With r²SCAN with spin–orbit coupling, we obtain for holes in SrGe₂O₅ in P-1 a thermopower S with 1e+18 carriers/cm³ at 600 K of 780 μV/K, a thermopower S with 1e+19 carriers/cm³ at 600 K of 582 μV/K, a thermopower S with 1e+20 carriers/cm³ at 600 K of 383 μV/K and a thermopower S with 1e+21 carriers/cm³ at 600 K of 185 μV/K.
With r²SCAN with spin–orbit coupling, we obtain for holes in Nb₂Li₆O₇ in P-1 (remark: The undoped crystal's own electrons and holes change the coefficient by 10 μV/K or more up to 10¹⁹ per cm³ at 600 K and up to 10²⁰ at 900 K, and the second set's often at heavier doping and lower temperature too. Those values hang on the gap, and on giving electrons and holes the same relaxation time. r2SCAN usually makes a gap too narrow. HSE06 gives these bands a gap of 1.28 eV) a thermopower S with 1e+18 carriers/cm³ at 600 K of 117 μV/K, a thermopower S with 1e+19 carriers/cm³ at 600 K of 422 μV/K, a thermopower S with 1e+20 carriers/cm³ at 600 K of 341 μV/K and a thermopower S with 1e+21 carriers/cm³ at 600 K of 150 μV/K.
Calculations on holes in sillenite Bi₁₂GeO₂₀ with r²SCAN with spin–orbit coupling yield a thermopower S with 1e+18 carriers/cm³ at 600 K of 718 μV/K, a thermopower S with 1e+19 carriers/cm³ at 600 K of 519 μV/K, a thermopower S with 1e+20 carriers/cm³ at 600 K of 323 μV/K and a thermopower S with 1e+21 carriers/cm³ at 600 K of 144 μV/K.
Calculations on electrons in the conduction band of SnAlAgTe₄ in I-4 with r²SCAN with spin–orbit coupling (remark: The undoped crystal's own electrons and holes change the coefficient by 10 μV/K or more up to 10¹⁹ per cm³ at 900 K, and the second set's often at heavier doping and lower temperature too. Those values hang on the gap, and on giving electrons and holes the same relaxation time. r2SCAN usually makes a gap too narrow. HSE06 gives these bands a gap of 0.96 eV) yield a thermopower S with 1e+18 carriers/cm³ at 600 K of -467 μV/K, a thermopower S with 1e+19 carriers/cm³ at 600 K of -280 μV/K, a thermopower S with 1e+20 carriers/cm³ at 600 K of -120 μV/K and a thermopower S with 1e+21 carriers/cm³ at 600 K of -70 μV/K.
Calculations on holes in cristobalite silicon dioxide in P4₁2₁2 with r²SCAN with spin–orbit coupling yield a thermopower S with 1e+18 carriers/cm³ at 600 K of 764 μV/K, a thermopower S with 1e+19 carriers/cm³ at 600 K of 566 μV/K, a thermopower S with 1e+20 carriers/cm³ at 600 K of 372 μV/K and a thermopower S with 1e+21 carriers/cm³ at 600 K of 206 μV/K.
With r²SCAN with spin–orbit coupling, we obtain for holes in Al₄InSb₅ in Imm2 a thermopower S with 1e+18 carriers/cm³ at 600 K of 522 μV/K, a thermopower S with 1e+19 carriers/cm³ at 600 K of 328 μV/K, a thermopower S with 1e+20 carriers/cm³ at 600 K of 156 μV/K and a thermopower S with 1e+21 carriers/cm³ at 600 K of 49 μV/K.
Calculations on holes in Bi2ZnZrO6 in R3 with HSE06 with spin–orbit coupling yield a thermopower S with 1e+18 carriers/cm³ at 600 K of 833 μV/K, a thermopower S with 1e+19 carriers/cm³ at 600 K of 634 μV/K, a thermopower S with 1e+20 carriers/cm³ at 600 K of 436 μV/K and a thermopower S with 1e+21 carriers/cm³ at 600 K of 238 μV/K.
Calculations on electrons in the conduction band of melilite-type MgBa₂Ge₂O₇ with r²SCAN with spin–orbit coupling yield a thermopower S with 1e+18 carriers/cm³ at 600 K of -472 μV/K, a thermopower S with 1e+19 carriers/cm³ at 600 K of -277 μV/K and a thermopower S with 1e+20 carriers/cm³ at 600 K of -110 μV/K.
Calculations on holes in NbSr₂O₃N in Cmcm with r²SCAN with spin–orbit coupling (remark: The undoped crystal's own electrons and holes change the coefficient by 10 μV/K or more up to 10¹⁸ per cm³ at 900 K, and the second set's often at heavier doping and lower temperature too. Those values hang on the gap, and on giving electrons and holes the same relaxation time. r2SCAN usually makes a gap too narrow. HSE06 gives these bands a gap of 1.52 eV) yield a thermopower S with 1e+18 carriers/cm³ at 600 K of 586 μV/K, a thermopower S with 1e+19 carriers/cm³ at 600 K of 388 μV/K, a thermopower S with 1e+20 carriers/cm³ at 600 K of 192 μV/K and a thermopower S with 1e+21 carriers/cm³ at 600 K of 41 μV/K.
With r²SCAN with spin–orbit coupling, we obtain for holes in YCl₃ (yttrium(III) chloride) in C2/m a thermopower S with 1e+18 carriers/cm³ at 600 K of 719 μV/K, a thermopower S with 1e+19 carriers/cm³ at 600 K of 521 μV/K, a thermopower S with 1e+20 carriers/cm³ at 600 K of 325 μV/K and a thermopower S with 1e+21 carriers/cm³ at 600 K of 145 μV/K.
With r²SCAN with spin–orbit coupling, we obtain for electrons in the conduction band of β-trilithium tantalate in C2/c a thermopower S with 1e+18 carriers/cm³ at 600 K of -762 μV/K, a thermopower S with 1e+19 carriers/cm³ at 600 K of -563 μV/K, a thermopower S with 1e+20 carriers/cm³ at 600 K of -367 μV/K and a thermopower S with 1e+21 carriers/cm³ at 600 K of -184 μV/K.
Calculations on holes in BiAgY₄S₈ in R3m with r²SCAN with spin–orbit coupling yield a thermopower S with 1e+18 carriers/cm³ at 600 K of 652 μV/K, a thermopower S with 1e+19 carriers/cm³ at 600 K of 454 μV/K, a thermopower S with 1e+20 carriers/cm³ at 600 K of 257 μV/K and a thermopower S with 1e+21 carriers/cm³ at 600 K of 77 μV/K.